When NaAcBe2H8 (No. 147) is calculated with r2SCAN, the Ac 6d orbital occupancy per atom is 1.6, the VBM-referenced center of mass of the occupied Ac 6d partial DOS is -1.86 eV, the Ac 5f orbital occupancy per atom is 0.5, the VBM-referenced center of mass of the occupied Ac 5f partial DOS is -0.80 eV, the H 1s orbital occupancy per atom is 1.1 and the VBM-referenced center of mass of the occupied H 1s partial DOS is -1.49 eV. We ran r2SCAN on NbCoRuGa (No. 216) and found that its calculated bandgap energy is 0.00 eV. We ran r2SCAN on Y2Ni3CuSn4 (No. 115) and found that its optical dielectric constant (real part, 633 nm) is 0.03 and its imaginary relative permittivity (2nk) at 633 nm is 11. When Y2MgRh4Sn3 (P-4m2) is calculated with r2SCAN, the optical dielectric constant (real part, 633 nm) is -1.2 and the imaginary relative permittivity (2nk) at 633 nm is 16. We ran r2SCAN on CuHgPdO4 (No. 74) and found that its distance to the convex hull is 20 meV/atom, its cohesive energy E_c is 3.37 eV/atom, its density is 8.38 g/cc and its formation energy per atom including spin-orbit coupling is -0.543 eV/atom. We ran r²SCAN+rVV10 shifted to the HSE06 gap on Tm2Te5O13 (No. 2) and found that its principal index of refraction at λ = 589 nm with vibration direction 41° from c is 2.12, its n (λ = 589 nm, E at 22° to b) is 2.15 and its refractive index at 589 nm for light polarized at 38° to a is 2.19. When TlHgScF6 (No. 149) is calculated with r2SCAN, the conduction-band effective mass parallel to the ab plane is 0.94 m_e and the electron effective mass along c is 1.5 m_e. We ran r²SCAN+rVV10 on SrSc2Te4 (Pnma) and found that its VB1–VB2 splitting is 0.10 eV. When La4CmN5 (No. 79) is calculated with r²SCAN shifted to the HSE06 gap, the long-wavelength index of refraction is 3.00, the high-frequency relative permittivity is 8.99, the index of refraction at 589 nm is 3.31, the birefringence Δn at long wavelengths is 0.367, the Δn(589 nm) is 0.188 and the direct absorption edge (α = 1 μm⁻¹) is 0.85 eV. We ran HSE06 on InTe2O5F (No. 20) and found that its calculated bandgap energy is 4.63 eV. When Bi6VO8(PO4)2 (No. 5) is calculated with r²SCAN+U, the average volume per atom is 13.6 Å³ per atom. We ran r2SCAN on Cs3ZnH5 (No. 140) and found that its mean Bader charge on cesium atoms is 0.79 e, its mean Bader charge on zinc atoms is 0.60 e and its mean Bader charge on hydrogen atoms is -0.59 e.